| crystal | space group | system | functional | remark | isotropic ⁶⁷Zn hyperfine coupling a [MHz] | axial ⁶⁷Zn hyperfine coupling b (A∥ = a + 2b) [MHz] |
|---|---|---|---|---|---|---|
| wurtzite ZnO | P63mc | substitutional As on the O site, charge 0, spin 1/2, about Cs symmetry, nucleus: Zn with 3 O at 1.95 to 1.97 Å and 1 As at 2.33 Å, 2.33 Å from the atom with the most spin | r²SCAN on HSE06 geometries | the isotropic part lacks core polarization | 2.07 | 4.26 |
| InGaZnO4 | P2/m | complex formed by substitutional Al on the Zn site and a native O interstitial, Ga and Zn ordered in rows, charge 0, spin 1/2, about C1 symmetry, nucleus: Zn with 5 O at 2.00 to 2.22 Å, 2.38 Å from the atom with the most spin | PBEsol on HSE06 geometries | this charge is never the stable one; the isotropic part lacks core polarization | -4.25 | 2.28 |